DFT results

cubic CdS(110) covered by RbYS2(10-14) / r²SCAN+rVV10 / ideal work of separation: 0.681 J m-2 / closest atomic contact across the interface: 2.59 angstrom / interface dipole potential step ΔV: -1.75 eV
SrTl(111) contact to AgCoO2(0001) / r²SCAN+rVV10 with HSE06 band edges (remark: this method failed a lab check: a barrier's change between two metals on one substrate) / n-type SBH: 1.14 eV / p-type SBH: 1.66 eV
PtSi contact on ZnS(110) / r2SCAN meta-GGA / interfacial energy γ: 0.969 J m-2
Ca3VN3(001)/RbLuO2(10-11) interface / r²SCAN+rVV10 with HSE06 band edges / valence band step from RbLuO2 to Ca3VN3: 3.22 eV / conduction band step from RbLuO2 to Ca3VN3: -0.0400 eV
GaAs0.9375Sb0.0625/Ge0.875Sn0.125 on Ge(110) / HSE06+SOC / valence band step from Ge0.875Sn0.125 to GaAs0.9375Sb0.0625: -0.731 eV / calculated band gap of GaAs0.9375Sb0.0625: 1.15 eV / calculated band gap of Ge0.875Sn0.125: 0.266 eV
Sb2AsS2(20-1) covered by KH(110) / r²SCAN+rVV10 / ideal work of separation: 0.659 J m-2 / closest atomic contact across the interface: 1.92 angstrom / interface dipole potential step ΔV: -2.19 eV
cubic CdS(110) covered by AlAs(110) / r²SCAN+rVV10 / ideal work of separation: 1.62 J m-2 / closest atomic contact across the interface: 2.30 angstrom / interface dipole potential step ΔV: 0.118 eV
Cr(110) covered by Sn(100), fit 4 / r²SCAN+rVV10 / ideal work of separation: 2.67 J m-2 / closest atomic contact across the interface: 2.72 angstrom / Φ(Sn) − Φ(Cr): -0.673 eV
Fdd2 PdF4(110) on P63/mmc MoSe2(0001) / r²SCAN+rVV10 with HSE06 band edges / valence band step from MoSe2 to PdF4: -1.87 eV / conduction band step from MoSe2 to PdF4: -0.312 eV
cubic C(110) covered by Ga2Se3(010), fit 2 / r²SCAN+rVV10 / closest atomic contact across the interface: 2.01 angstrom
spinel zinc gallate / HSE06 with spin-orbit coupling where it matters, over all directions / conduction-band effective mass: 0.28 mₑ
HfGe2(010) covered by VB2(10-11) / r²SCAN+rVV10 / ideal work of separation: 3.26 J m-2 / closest atomic contact across the interface: 2.25 angstrom / Φ(VB2) − Φ(HfGe2): 0.880 eV
Si(100) covered by Ba3TiS5(001) / r²SCAN+rVV10 / closest atomic contact across the interface: 2.11 angstrom / interface dipole potential step ΔV: -2.02 eV
PbI2 on Mo0.25W0.75Se2 / r²SCAN+rVV10 with HSE06 band edges / conduction band step from Mo0.25W0.75Se2 to PbI2: -0.651 eV
amorphous ZrO2 covered by RuSn / r2SCAN meta-GGA (remark: a learned potential made the glass; this method failed a lab check: effective work function on HfO₂) / effective work function: 4.38 eV
CdTe(100) covered by CaO(100) / r²SCAN+rVV10 / ideal work of separation: 0.596 J m-2 / closest atomic contact across the interface: 2.26 angstrom / interface dipole potential step ΔV: -1.81 eV